Calculated properties

We ran G₀W₀@r2SCAN (with r2SCAN's spin-orbit coupling added) on BiCaIO2 [I4mm] and found that its theoretical least direct gap by G0W0 with spin-orbit coupling is 3.36 eV and its theoretical excess of the least direct gap over the band gap by G0W0 with spin-orbit coupling is 0.15 eV.
When Li2O3Pd [C2/m] is calculated with G₀W₀@r2SCAN (with r2SCAN's spin-orbit coupling added), the theoretical least direct gap by G0W0 with spin-orbit coupling is 3.23 eV and the theoretical excess of the least direct gap over the band gap by G0W0 with spin-orbit coupling is 0.09 eV.
We ran G₀W₀@r2SCAN (with r2SCAN's spin-orbit coupling added) on AlIO [Pca2_1] and found that its theoretical least direct gap by G0W0 with spin-orbit coupling is 4.00 eV and its theoretical excess of the least direct gap over the band gap by G0W0 with spin-orbit coupling is 0.00 eV.
We ran G₀W₀@r2SCAN (with r2SCAN's spin-orbit coupling added) on ZnTaO3F [Pc] and found that its theoretical least direct gap by G0W0 with spin-orbit coupling is 6.44 eV and its theoretical excess of the least direct gap over the band gap by G0W0 with spin-orbit coupling is 0.36 eV.
We ran G₀W₀@r2SCAN (with r2SCAN's spin-orbit coupling added) on F7Mg2Tl3 [Cmmm] and found that its theoretical least direct gap by G0W0 with spin-orbit coupling is 5.63 eV and its theoretical excess of the least direct gap over the band gap by G0W0 with spin-orbit coupling is 0.00 eV.
When O6Se2Th [C2/c] is calculated with G₀W₀@r2SCAN (with r2SCAN's spin-orbit coupling added), the theoretical least direct gap by G0W0 with spin-orbit coupling is 6.94 eV and the theoretical excess of the least direct gap over the band gap by G0W0 with spin-orbit coupling is 0.07 eV.
When BiCs2F6Rb [Fm-3m] is calculated with G₀W₀@r2SCAN (with r2SCAN's spin-orbit coupling added), the theoretical least direct gap by G0W0 with spin-orbit coupling is 7.14 eV and the theoretical excess of the least direct gap over the band gap by G0W0 with spin-orbit coupling is 0.24 eV.
We ran G₀W₀@r2SCAN (with r2SCAN's spin-orbit coupling added) on F2Pb [P-62m] and found that its theoretical least direct gap by G0W0 with spin-orbit coupling is 5.23 eV and its theoretical excess of the least direct gap over the band gap by G0W0 with spin-orbit coupling is 0.06 eV.
We ran G₀W₀@r2SCAN (with r2SCAN's spin-orbit coupling added) on GaInS2Se [Cmc2_1] and found that its theoretical least direct gap by G0W0 with spin-orbit coupling is 2.76 eV and its theoretical excess of the least direct gap over the band gap by G0W0 with spin-orbit coupling is 0.12 eV.
We ran G₀W₀@r2SCAN (with r2SCAN's spin-orbit coupling added) on AlBBaO4 [P3c1] and found that its theoretical least direct gap by G0W0 with spin-orbit coupling is 7.27 eV and its theoretical excess of the least direct gap over the band gap by G0W0 with spin-orbit coupling is 0.00 eV.
We ran G₀W₀@r2SCAN (with r2SCAN's spin-orbit coupling added) on BiNaO2 [C2/c] and found that its theoretical least direct gap by G0W0 with spin-orbit coupling is 2.52 eV and its theoretical excess of the least direct gap over the band gap by G0W0 with spin-orbit coupling is 0.00 eV.
We ran G₀W₀@r2SCAN (with r2SCAN's spin-orbit coupling added) on BaClI [P4/nmm] and found that its theoretical least direct gap by G0W0 with spin-orbit coupling is 5.61 eV and its theoretical excess of the least direct gap over the band gap by G0W0 with spin-orbit coupling is 0.00 eV.
We ran G₀W₀@r2SCAN (with r2SCAN's spin-orbit coupling added) on O7P2Te [P1] and found that its theoretical least direct gap by G0W0 with spin-orbit coupling is 6.32 eV and its theoretical excess of the least direct gap over the band gap by G0W0 with spin-orbit coupling is 0.14 eV.
We ran G₀W₀@r2SCAN (with r2SCAN's spin-orbit coupling added) on LuScN2 [R-3m] and found that its theoretical least direct gap by G0W0 with spin-orbit coupling is 1.74 eV and its theoretical excess of the least direct gap over the band gap by G0W0 with spin-orbit coupling is 0.85 eV.
When matlockite-type BaFI [P4/nmm] is calculated with G₀W₀@r2SCAN (with r2SCAN's spin-orbit coupling added), the theoretical least direct gap by G0W0 with spin-orbit coupling is 6.02 eV and the theoretical excess of the least direct gap over the band gap by G0W0 with spin-orbit coupling is 0.00 eV.
We ran G₀W₀@r2SCAN (with r2SCAN's spin-orbit coupling added) on AlLiS4Zn2 [I-42m] and found that its theoretical least direct gap by G0W0 with spin-orbit coupling is 4.73 eV and its theoretical excess of the least direct gap over the band gap by G0W0 with spin-orbit coupling is 0.00 eV.
We ran G₀W₀@r2SCAN (with r2SCAN's spin-orbit coupling added) on BaO6Sb2 [P-31m] and found that its theoretical least direct gap by G0W0 with spin-orbit coupling is 5.77 eV and its theoretical excess of the least direct gap over the band gap by G0W0 with spin-orbit coupling is 0.11 eV.
We ran G₀W₀@r2SCAN (with r2SCAN's spin-orbit coupling added) on Li4O8Pt3 [C2/m] and found that its theoretical least direct gap by G0W0 with spin-orbit coupling is 3.14 eV and its theoretical excess of the least direct gap over the band gap by G0W0 with spin-orbit coupling is 0.02 eV.
We ran G₀W₀@r2SCAN (with r2SCAN's spin-orbit coupling added) on BiIO2Zn [P4mm] and found that its theoretical least direct gap by G0W0 with spin-orbit coupling is 3.26 eV and its theoretical excess of the least direct gap over the band gap by G0W0 with spin-orbit coupling is 0.24 eV.
When La3Au3Sb4 [I-43d] is calculated with G₀W₀@r2SCAN (with r2SCAN's spin-orbit coupling added), the theoretical least direct gap by G0W0 with spin-orbit coupling is 0.94 eV and the theoretical excess of the least direct gap over the band gap by G0W0 with spin-orbit coupling is 0.16 eV.
When Bi2O2S [Pnnm] is calculated with G₀W₀@r2SCAN (with r2SCAN's spin-orbit coupling added), the theoretical least direct gap by G0W0 with spin-orbit coupling is 1.75 eV and the theoretical excess of the least direct gap over the band gap by G0W0 with spin-orbit coupling is 0.43 eV.
We ran G₀W₀@r2SCAN (with r2SCAN's spin-orbit coupling added) on CsBiF6 [Fm-3m] and found that its theoretical least direct gap by G0W0 with spin-orbit coupling is 8.61 eV and its theoretical excess of the least direct gap over the band gap by G0W0 with spin-orbit coupling is 0.03 eV.
We ran G₀W₀@r2SCAN (with r2SCAN's spin-orbit coupling added) on H6Mg3Os [Amm2] and found that its theoretical least direct gap by G0W0 with spin-orbit coupling is 3.16 eV and its theoretical excess of the least direct gap over the band gap by G0W0 with spin-orbit coupling is 0.68 eV.